Formula, Space group, System, Theory, Result, experiment
RhTa3, Pm-3n, -, PBEsol, density 16.07 g/cm³; energy above competing phases -41 meV/atom; states at Fermi level 0.44 per eV per atom, -
hcp Tm, P63/mmc, no spin, r2SCAN, density 9.27 g/cm³; states at Fermi level 1.624 per eV per atom, "Tm (hcp, P63/mmc): density = 9.32 g/cm³ (298 K)"
GeSi7, I213, -, r2SCAN, density 2.74 g/cm³; energy above competing phases 5 meV/atom; cohesive energy 4.57 eV/atom, -
Ta3ZrN6, Pmc21, -, r2SCAN, density 11.65 g/cm³; energy above competing phases 56 meV/atom; cohesive energy 7.18 eV/atom; states at Fermi level 0.13 per eV per atom, -
V5RbSe8, C2/m, -, r2SCAN+rVV10, density 5.47 g/cm³; energy above competing phases -3 meV/atom; cohesive energy 4.44 eV/atom; states at Fermi level 0.21 per eV per atom, -
La2Sr2O5, R-3m, -, r2SCAN, density 5.77 g/cm³; energy above competing phases 29 meV/atom; cohesive energy 6.19 eV/atom, -
SnCdCu2Te2S2, C2, -, r2SCAN+rVV10, density 5.62 g/cm³; energy above competing phases 36 meV/atom; cohesive energy 3.39 eV/atom, -
ilmenite-type NiMnO3, R-3, -, r2SCAN+U, density 5.67 g/cm³; energy above competing phases -43 meV/atom, -
InTiNi2, Fm-3m, -, r2SCAN, density 8.33 g/cm³; energy above competing phases 24 meV/atom; cohesive energy 4.45 eV/atom; states at Fermi level 0.87 per eV per atom, -
Ga2Cr3VC2, P3m1, treated as non-magnetic, r2SCAN, density 6.92 g/cm³; cohesive energy 4.66 eV/atom; states at Fermi level 0.73 per eV per atom, -
NiZrGe2, P4/nmm, -, r2SCAN, density 7.58 g/cm³; cohesive energy 5.12 eV/atom; states at Fermi level 0.537 per eV per atom, -
HfWO4, Cmmm, -, r2SCAN+rVV10, density 9.86 g/cm³; energy above competing phases 203 meV/atom; cohesive energy 7.22 eV/atom, -